Task: estimate the PBEsol ΔSCF on r2SCAN+rVV10 geometries result for a C atom (in C2HF3O2; bonded to 2 O and C, and to C of the surface) of reacted CF3COOH (turned into C3H4F3O2 (with CH3 from the slab, on Si)) on α-cristobalite SiO<sub>2</sub> (101) with a trimethylsiloxy grafting density of 2.4 nm⁻² and a surface OH density of 2.4 nm⁻² (coverage 0.61 per nm²) (remark: its lab check passed, but had no case like this; one of several forms of this termination; other products may be lower).
Answer: C 1s core-electron binding energy (CEBE) from the adsorbate-free substrate's vacuum level on a scale anchored to one measured line 293.53 eV

Task: estimate the transition-state theory on PBE0-D3(BJ) result for the gas-phase reaction Rh(EtCp)(CO)2 + NH3 → Rh(NH2)(CO)2 + EtCpH (remark: not checked against measurements; the saddle lies below the separated products; the barrier from the reactants' complex may be much higher).
Answer: common logarithm of the pseudo-unimolecular rate constant in s⁻¹ at 200 °C with the co-reactant at 100 Pa -11.2, common logarithm of the pseudo-unimolecular rate constant in s⁻¹ at 300 °C with the co-reactant at 100 Pa -8.7 and common logarithm of the pseudo-unimolecular rate constant in s⁻¹ at 400 °C with the co-reactant at 100 Pa -7.0

Task: estimate the r2SCAN ΔSCF on r2SCAN+rVV10 geometries result for a C atom (in C6H18N3Sn; bonded to 3 H and N; C-N 1.47 Å) of reacted Sn(NMe2)4 (split into C6H18N3Sn (on Al and Ru) and C2H6N (on Al and Ru)) on bare RuAl(110) (coverage 1.00 per nm²) (remark: its lab check passed, but had no case like this; other products may be lower).
Answer: Fermi-referenced C 1s XPS binding energy calibrated to a single measured peak 285.18 eV

Q: What does HSE06 on r2SCAN+rVV10 geometries give for AlN with 4.17% cation-site Gd doping in the layered-hexagonal (h-BN-type) phase, layers held planar (stress-free, one quasi-random Al46Gd2N48 cell) (remark: this method missed its lab check; 4f levels left out)?
A: The calculated bandgap (counting any defect levels) is 4.37 eV.